Task: estimate the r²SCAN result for Al2GaIn3Sb6 (#115) ((001) in-plane biaxial strain of +2%).
Answer: softest optical mode frequency at q = 0 (negative if unstable) 32.08 cm-1

Task: estimate the PBEsol result for AlP2 (P6/mmm).
Answer: mean Fermi velocity ⟨v_F⟩ 11.72 10⁵ m/s

Q: What does r²SCAN give for Br4Cd2F2Zn (#123)?
A: The volume per atom is 27.6 Å³/atom.

Q: What does GFN1-xTB (tight binding) give for ordered InP0.75As0.25 (#38)?
A: The polycrystalline shear modulus in the Voigt-Reuss-Hill approximation is 22.09 GPa, the Young's modulus E in the Hill approximation is 59.39 GPa, the Poisson's ratio from the Hill-averaged bulk and shear moduli is 0.344, the Vickers hardness (empirical model) is 3.335 GPa, the longitudinal wave speed c_L in a polycrystal is 4.388 km/s and the transverse wave speed c_T in a polycrystalline solid is 2.137 km/s.

Q: What does revPBE give for ordered Ta0.75Nb0.25C (#65) (remark: doubtful: it includes the strain energy of another functional's geometry)?
A: The total energy with respect to the I4/mmm-ordered phase is -1.403 meV atom⁻¹.

Task: estimate the RPBE result for HfSi3O8 (P2/m) (remark: doubtful: it includes the strain energy of another functional's geometry).
Answer: enthalpy of formation -2.38 eV/atom

Q: What does LDA give for HgP4 (#92)?
A: The effective mass of electrons is 0.20 mₑ.

Q: What does EAM (force field) give for Al3Ti2 (#166)?
A: The volume per atom is 17.4 Å³/atom.

Q: What does LDA give for a 2D sheet of BP?
A: The ionisation energy is 5.27 eV.

Task: estimate the optB88-vdW result for N7Nb4Ta3 (#139) ((001) in-plane biaxial strain of -2%).
Answer: calculated bandgap energy 0.00 eV

Q: What does LDA give for Rb2GeSe3 (C2/m) (-1.5% biaxial strain in the (001) plane)?
A: The hole eff. mass (directional harmonic avg.) is 1.507 mₑ.

Q: What does MACE-MPA-0 (machine-learned potential) give for KPbAs (P63/mmc)?
A: The volume per atom is 35.8 Å³/atom.